First-principles data

- α-cristobalite SiO2(101) with 4.9 single silanols per nm², reaction O-SiH(NMe2)(OH)* + H2O → O-SiH(OH)2* + HNMe2 (co-reactant's ligand exchange; following O-H* + SiH(NMe2)3 → O-SiH(NMe2)2* + HNMe2 and then O-SiH(NMe2)2* + H2O → O-SiH(NMe2)(OH)* + HNMe2; the grafted Si is bonded to one O of the surface), 1.63 nm² cell: rev-vdW-DF2//r²SCAN+rVV10 (remark: r2SCAN+rVV10 missed its lab check on barriers; a higher saddle may lie on the way; the by-product is still bonded) reverse barrier (from the adsorbed products) 0.16 eV
- dissociation of adsorbed SiH2I2 into adsorbed SiHI2 and H on I-covered, Si-terminated tetragonal MoSi2(112) (5.6 I nm⁻²), 1.24 nm² cell: harmonic transition-state theory on optB88-vdW//rev-vdW-DF2 (remark: the same calculation in rev-vdW-DF2 missed its lab check on clean surfaces' barriers; the surface itself rearranges; the barrier may be far too high, as the path may not begin at the reactant's lowest pose; the layer rearranges into a higher form than its reference, and a lower one may exist; the search may have missed a lower arrangement of the layer) log10 of the forward rate constant in s⁻¹ (200 °C) -3.0, log10 of the forward rate constant in s⁻¹ (300 °C) -0.2, log10 of the forward rate constant in s⁻¹ (400 °C) 1.8
- Σ5 (310)[001] symmetric tilt boundary in fcc Cu containing interstitial C, one C atom per 0.20 nm² of boundary, pulled along its normal at 0 K with the lateral lattice held, 40-site bicrystal 3.6 Å across at its narrowest with boundaries 12 Å apart, strain counted from the clean bicrystal's length, tension positive: r2SCAN (remark: not fully relaxed) normal stress (at 21% strain) 10.8 GPa, normal stress (at 24% strain) 10.8 GPa, normal stress (at 27% strain) 10.9 GPa
- diamond cubic Si (space group Fd-3m, cubic), interstitial nitrogen adjacent to a sulfur substitutional, charge 0, spin 1/2, about Cs symmetry, nucleus: Si with 1 S at 2.34 Å and 3 Si at 2.34 to 2.36 Å, with the most spin, mean of 2 alike: HSE06 (remark: the cell is far too small for this state; the isotropic part lacks core polarization) isotropic ²⁹Si hyperfine coupling a -42.2 MHz, axial ²⁹Si hyperfine coupling b (A∥ = a + 2b) -8.05 MHz